Simulation summary

PbLiNaO3 (space group #12)
functional: HSE06
calculated minimum direct band gap: 2.91 eV
calculated E_gap with SO coupling: 2.80 eV
calculated minimum vertical band gap in the presence of SOC: 2.91 eV

Ba4GeP (space group I41/amd)
functional: r²SCAN
Ba 5d PDOS at E_F (states/eV/Ba atom): 0.27
Ge 4s PDOS at E_F (states/eV/Ge atom): 0.019
Ge 4p PDOS at E_F (states/eV/Ge atom): 0.13
P 3p PDOS at E_F (states/eV/P atom): 0.038

Mn2KFr2F7 (space group #139)
functional: r2SCAN+U
V/N: 18.2 Å³/atom

C8H8N2O4S2 (space group P-1)
functional: r2SCAN+rVV10
electron occupation of the 2p subshell per nitrogen atom: 3.9
occupied N 2p band centre relative to the VBM: -3.29 eV
electron occupation of the 3p subshell per sulfur atom: 1.7
occupied S 3p band centre relative to the VBM: -7.02 eV

ZnRuTa (space group #63)
functional: r²SCAN
real part ε_1 of the complex permittivity for 633 nm light: 9.4
Im(ε) at 633 nm: 18

Au12Ag3Sb (space group #123)
functional: r²SCAN
average interband ε₂ between 800 and 2500 nm: 46

CuAcLaO4 (space group #107)
functional: r²SCAN
V/N: 14.0 Å³/atom

Be2CsH5 (space group #213)
functional: r2SCAN shifted to the HSE06 gap
direct-transition absorption onset at α = 10 × 10⁴ cm⁻¹: 6.64 eV
linear absorption coefficient (direct transitions, 589 nm): 0.00 per μm
photovoltaic efficiency limit of a 0.5 μm film from direct optical transitions: 0.0 %

SnInF3 (space group #8)
functional: HSE06
calculated bandgap energy: 2.47 eV

A15 V3Ga (space group Pm-3n)
functional: r²SCAN
mean Bader atomic volume of vanadium: 12.6 Å3
mean Bader atomic volume of gallium: 17.9 Å3

Ga2Zn4Ti3 (space group #12)
functional: r²SCAN
44 component of the elastic stiffness tensor in Voigt notation: 90.8 GPa
55 component of the elastic stiffness tensor in Voigt notation: 80.3 GPa
66 component of the elastic stiffness tensor in Voigt notation: 89.1 GPa
15 component of the elastic stiffness tensor in Voigt notation: -8.3 GPa
25 component of the elastic stiffness tensor in Voigt notation: -4.2 GPa
35 component of the elastic stiffness tensor in Voigt notation: -14.3 GPa

NbRh2Ge (space group #139)
functional: r²SCAN
N(E_F): 0.51 per eV per atom

Rb2Ag(BF4)F2 (space group P1)
functional: r²SCAN
ΔE_f: -2.73 eV atom⁻¹

Tl4Tb3ErS8 (space group R-3m)
functional: r2SCAN+rVV10
electron effective mass in the ab plane: 1.3 mₑ
electron effective mass m_e* along the c direction: 0.74 mₑ

AuNiMn2N (space group #123)
functional: r²SCAN
ω_p: 3.27 eV
rms electron group velocity at E_F: 3.60 ×10⁵ m/s
ρ·λ: 17.6 ×10⁻¹⁶ Ω m²
smallest intraband plasma frequency: 2.09 eV
maximum plasma frequency: 3.72 eV
figure of merit ρλ along the optimal transport axis: 13.6 ×10⁻¹⁶ Ω m²

In3Pd2La2 (space group #12)
functional: r²SCAN
elastic shear modulus: 24.1 GPa
Young's modulus: 65.5 GPa
Poisson's coefficient ν: 0.36
crystallographic density D_x: 8.22 g/cc
hydrostatic bulk modulus: 74.8 GPa
A^U: 0.92

C5H8O7P2S2 (space group #15)
functional: r2SCAN+rVV10
⟨q_Bader⟩(C): -0.17 e
⟨q_Bader⟩(H): 0.40 e
⟨q_Bader⟩(P): 3.66 e
⟨q_Bader⟩(O): -1.45 e
⟨q_Bader⟩(S): 0.24 e

RhSmO3 (space group #62)
functional: HSE06
remark: 4f levels left out
calculated bandgap energy: 2.40 eV

Cu4FeS4 (space group I-42m)
functional: r²SCAN
net magnetic moment μ: 0.44 μ_B/atom

FrAtCl4 (space group #15)
functional: r2SCAN+rVV10
d_NN(At–Cl): 2.58 angstrom
d_NN(Fr–Cl): 3.55 angstrom

calcium thiogallate (CaGa2S4) (space group #70)
functional: r²SCAN
ΔE(VB1–VB2): 0.00 eV

TmPb2SbO6 (space group #12)
functional: r2SCAN shifted to the HSE06 gap
RI at 589 nm (52° from the c axis): 2.33
refractive index along the b axis at 589 nm: 2.33
refractive index at 589 nm for light polarized at 17° to a: 2.34

Ce4AsTe3 (space group #139)
functional: r2SCAN+rVV10
V/N: 31.7 Å³/atom

La2Pd3SnGe4 (space group P-4m2)
functional: r²SCAN
worst-axis resistivity scaling figure of merit ρ_0 × λ: 84.6 ×10⁻¹⁶ Ω m²

PaSr2Cs3Se6 (space group #12)
functional: r2SCAN+rVV10
hole mass 3° off the a-axis: 2.3 mₑ
m*_h,b: 2.7 mₑ
m_h* (3° from c*): 3.7 mₑ

CuIr8 (space group #139)
functional: r²SCAN
worst-axis resistivity scaling figure of merit ρ_0 × λ: 8.98 ×10⁻¹⁶ Ω m²

SnCdSc (space group #65)
functional: r²SCAN
lightness (L*): 82
a*: -1
yellowness (b*): 3
C* (CIELAB color): 3

AlNi4Hf2Si3 (space group #115)
functional: r²SCAN
11 component of the elastic stiffness tensor in Voigt notation: 271 GPa
12 component of the elastic stiffness tensor in Voigt notation: 111 GPa
13 component of the elastic stiffness tensor in Voigt notation: 170 GPa
33 component of the elastic stiffness tensor in Voigt notation: 211 GPa
44 component of the elastic stiffness tensor in Voigt notation: 91.9 GPa
66 component of the elastic stiffness tensor in Voigt notation: 89.4 GPa

Ca3Cu7Al2 (space group R-3m)
functional: r²SCAN
unscreened Drude plasma energy: 3.96 eV
unscreened plasma energy (minimum over polarisation directions): 3.75 eV
lowest-energy plasmon: 12.13 eV
localized surface plasmon resonance quality factor −ε_1/ε_2 at 633 nm: 1.0
percentage of solar radiation absorbed by an opaque slab: 26 %
light transmittance τ_v of a 10 nm layer: 38 %

Mg5Al2Sb6 (space group Pbam)
functional: HSE06
calculated bandgap energy: 0.00 eV

UMgLi2S4 (space group #10)
functional: HSE06
calculated bandgap energy: 2.13 eV

Y5SiTe4 (space group #87)
functional: r2SCAN+rVV10
11 component of the elastic stiffness tensor in Voigt notation: 134 GPa
12 component of the elastic stiffness tensor in Voigt notation: 37.9 GPa
13 component of the elastic stiffness tensor in Voigt notation: 20.2 GPa
33 component of the elastic stiffness tensor in Voigt notation: 168 GPa
44 component of the elastic stiffness tensor in Voigt notation: 24.7 GPa
66 component of the elastic stiffness tensor in Voigt notation: 33.6 GPa